Simulation summary

formula  system  theory  remark  result
elementary step CH3CCHCCH3* + * → CH3CCHCCH2* + H* on θ-CuAl2(001) with Al termination  -  harmonic transition-state theory on rev-vdW-DF2  this method missed its lab check on barriers  log10 of the forward rate constant in s⁻¹ (200 °C) 2.0; log10 of the forward rate constant in s⁻¹ (300 °C) 3.9; log10 of the forward rate constant in s⁻¹ (400 °C) 5.2; log10 of the backward rate constant in s⁻¹ (300 °C, per site at unit coverages) 3.9
wurtzite AlN with 12.5% Sr and 12.5% Ge on the cation sublattice  cell and ions relaxed to zero stress, single Al36Sr6Ge6N48 SQS cell  DFT (PBEsol)  the same calculation in r2SCAN+rVV10 missed its lab check  optical permittivity perpendicular to c 5.21; optical permittivity along c 5.32
gaseous IrF2Cl2⁻  triplet, anion of: dichlorodifluoroiridium  ωB97X-D3(BJ)  -  zero-point energy 0.178 eV; lowest harmonic wavenumber 106 cm-1; highest harmonic wavenumber 646 cm-1
a free-standing (101) film of 4 cation layers cut from polar orthorhombic (Pca21) Hf0.5Zr0.5O2  polar axis c, Hf and Zr in alternate planes, with 1 × (OH⁻ added on the positive face and H⁺ added on the negative face) per 37 Å² cell  PBEsol on r2SCAN+rVV10 geometries  not checked against measurements; sensitive to the arrangement of H  vacuum level at the polarization's positive face minus that at its negative face -0.24 eV
an adlayer of atomic F on Co/Si-terminated CoSi2(110)  1.21 nm² cell  RPBE//rev-vdW-DF2  not checked against measurements; the surface itself rearranges  mean formation energy per adsorbate (9.9 per nm², against F2(g)) -3.48 eV; mean formation energy per adsorbate (13.2 per nm², against F2(g)) -3.38 eV
gas-phase dissociative ionization e⁻ + TiCp2Cl → TiCp2 + Cl⁺ + 2 e⁻  -  PBE0-D3(BJ)//ωB97X-D3(BJ)  not checked against measurements  thermochemical threshold energy at 0 K 17.26 eV
clean Cu(110) + 1.4 Cl/nm²  recoil ejection of CuCl from the surface, kick along the outward normal to the group CuCl as a whole with ligands that it shared with its neighbours, which has 7 Cu-Cu and 1 Cl-Cu bonds to the surface and whose Cu lies 1.83 Å below the highest atom, 0.72 nm² cell at 0 K, one trajectory after a recoil of 4.452 eV  r2SCAN molecular dynamics  -  kinetic energy of the CuCl along the normal (at 273.79 fs) 0.07 eV
the gas-phase dissociative ionization e⁻ + Ru(C6H6)(cod) → Ru(C6H6)⁺ + cod + 2 e⁻  cod: 1,5-cyclooctadiene  ωB97M-V//ωB97X-D3(BJ)  not checked against measurements  thermochemical threshold energy at 0 K 9.63 eV